{"compound": "Al4Sb3As", "space_group": "P-43m", "system": "Cr on Al's site, an ordered alloy", "method": "r2SCAN+rVV10", "shortest Cr–As bond length, q = +1 [Å]": 2.46, "magnitude of the Cr displacement from its lattice site for defect charge +1 [Å]": 0.15, "shortest Cr–As bond length, q = 0 [Å]": 2.49, "magnitude of the Cr displacement from its lattice site for defect charge 0 [Å]": 0.21, "shortest Cr–As bond length, q = -1 [Å]": 2.51, "magnitude of the Cr displacement from its lattice site for defect charge -1 [Å]": 0.18}